Calculated properties

Ag8BiTe6 (R-3)
functional: r²SCAN+rVV10
plasma frequency: 1.82 eV
root mean square (RMS) electron velocity on the Fermi surface: 2.65 ×10⁵ m/s
ρ_0λ product: 41.7 ×10⁻¹⁶ Ω m²
lowest Drude plasma frequency: 1.04 eV
plasma frequency along the direction where it is highest: 2.11 eV
product of resistivity and electron mean free path along the most favourable axis: 32.2 ×10⁻¹⁶ Ω m²